DFT results

Compound & System & Theory & Remark & Stacking energy with respect to AbBcA BaCcB [meV per unit cell] & Interlayer distance between facing atomic planes [angstrom] \\
\hline
bilayer of α-In2Se3 (fourfold side up) on α-In2Se3 (fourfold side down) in AbBcA AcBbA stacking & ε$_{xx}$ = ε$_{yy}$ = +1%, atomic planes listed from the bottom, A/B/C for anions and a/b/c for cations & DFT-LDA & not checked against measurements & 109.12 & 3.724 \\
a bilayer of α-In2Se3-type Ga2Se3 (fourfold side up) on α-In2Se3-type Ga2Se3 (fourfold side down) in AbBcA AcBbA stacking & sites lettered from the bottom, anions in capitals & DFT-LDA & not checked against measurements & 76.25 & 3.790 \\